DFT results

HSE06@PBE gives PbGeC2 [P-4m2, #115] (uniaxial strain ε = +2% along [110]) a calculated minimum direct band gap of 1.023 eV.
GFN1-xTB (tight binding) predicts that anatase TiO2 [I41/amd] (+1.5% shear strain between [110] and [001]) has a calculated Eg of 1.73 eV. In experiments on unstrained TiO2 (anatase, I41/amd), the band gap is 3.18 eV.
DFT-r2SCAN gives In2O (diindium monoxide) [Pn-3m, #224] a DOS within ~0.2 eV of EF of 0.440 states/eV per atom.
optB88-vdW predicts that KLaZr2O6 [P4/mmm, #123] has a cell volume per atom of 14.3 Å3/atom.
SevenNet-l3i5 (machine-learned potential) predicts that HfTiO4 (hafnium titanate) [P-4m2, #115] has a cell volume per atom of 10.7 Å3/atom.
LAK predicts that Sr2AlSbO6 [Fm-3m, #225] (uniaxial strain ε = +1.5% along [110]) has a directional harmonic mean hole mass ⟨1/mh*⟩⁻¹ of 0.997 m_e, a ΔE vs. the undeformed cell of 2.265 meV per atom and a tension-positive uniaxial stress of 4.315 GPa.
DFT-PBEsol predicts that CrTiVN3 [P3m1] (remark: doubtful: this method may have relaxed the cell to another structure than the given one) has a DOS within ~0.4 eV of EF of 0.885 states/eV per atom.
DFT-r2SCAN predicts that Mg3Cd3Zn2O8 [Pmm2, #25] ((001) in-plane biaxial strain of +1.5%) has a directional harmonic mean hole mass ⟨1/mh*⟩⁻¹ of 2.503 m_e, a ΔE vs. the undeformed cell of 3.980 meV per atom and an avg. in-plane stress (+ = tension) of 4.040 GPa.